DFT results

polar orthorhombic (Pca21) ZrO2 with Ge on 6.25% of the cation sites, (111) film at +2% biaxial strain, one quasi-random Zr30Ge2O64 cell, uniform polarization reversal with the polar and spacer layers swapping roles; LDA (remark: the same calculation in r2SCAN+rVV10 missed its lab check; the polar phase is strongly distorted; real films switch at far lower fields); intrinsic coercive field from the path's steepest slope (forward) 5.2 MV/cm; intrinsic coercive field from the path's steepest slope (backward) 5.2 MV/cm
[AsO(OH)₂]⁻ = [AsO₂(OH)]²⁻ + H⁺ (aqueous); r²SCAN-D4/SMD//B3LYP-D4 with no outer waters and a literature proton hydration energy (remark: the same calculation in ωB97M-V/SMD missed its lab check; the method's mean absolute error on like measurements is 4.0 log units); pKa at 25 °C 22.9
Si(100)-(2×1) with the dangling bond of each dimer atom saturated by H, gain peak (mostly the antisymmetric deformation of CH3 bonded to Si) in the infrared difference spectrum (after less before, reacting groups only, field normal to the surface, 20 cm-1 line width) of the step Si-H* + SiMe3Cl → Si-SiMe3* + HCl, cell area 1.2 nm²; r²SCAN+rVV10 (remark: not checked against measurements; this method's intensities are noisy on Si and Ge, and weak ones by twofold or more; the product may have lower forms); infrared intensity gained (per cell, as that of one line of the same height) 3.5 km/mol
β-Si₃N₄(0001) (NH₂: 6.0 nm⁻², NH: 6.0 nm⁻²), band of the scissor of NH2 bonded to Si (9 modes per cell), cell area 1.5 nm²; r²SCAN+rVV10 (remark: such values missed their lab check in r2SCAN+rVV10); harmonic wavenumber (intensity-weighted mean) 1539 cm-1; harmonic wavenumber with D in place of H 1160 cm-1
(0001)-oriented 4H-SiC bearing a single OH on every first-layer Si, following ligand exchange of OH for F at an areal density of 12.2 × 10¹⁴ cm⁻², reaction OH(surface) + HF(g) → F(surface) + H2O(g), 0.98 nm² surface cell; rev-vdW-DF2//r²SCAN+rVV10 (remark: r2SCAN+rVV10 missed its lab check on metals; a rebuilt layer, which a real surface needn't reach; on the hexagonally stacked one of this polytype's two terraces; the starting surface has a lower form); mean reaction energy (from zero up to this coverage) -0.21 eV; mean reaction energy (from 9.2 per nm² up to this coverage) -0.17 eV
a free-standing (100) film of 4 cation layers cut from tetragonal (P42/nmc) HfO2, indexed on a 3.6 × 3.6 × 5.2 Å cell, bare; r²SCAN+rVV10 (remark: not checked against measurements; the film left that phase as it relaxed, and what it became depends on the search); effective coordination number in cation layer 1 (counted from the surface, mean of both faces) 5.6; effective coordination number in cation layer 2 (counted from the surface, mean of both faces) 6.5
CH₃CH₂CH₂CH₂(ads) → CH₃CH₂CHCH₂(ads) + H(ads) on the Ru(10-15) surface; rev-vdW-DF2 (remark: this method missed its lab check); activation barrier from the adsorbed reactant 0.06 eV
amorphous mixed oxide of indium, gallium and zinc in the atomic proportions 3:2:1, O atom (bonded to 3 In and 1 Zn; 3.94 Å from the defect) at an O vacancy holding two H (charge +2; as one H on metal and a hydroxyl; the missing O was bonded to 2 In and 1 Zn; nearest metals In at 1.9 Å, Zn at 2.3 Å, In at 2.6 Å, Ga at 2.9 Å and Ga at 3.3 Å); LAK on r²SCAN geometries (remark: such values missed their lab check; a learned potential made the glass); quadrupole coupling C_Q of ¹⁷O 2.86 MHz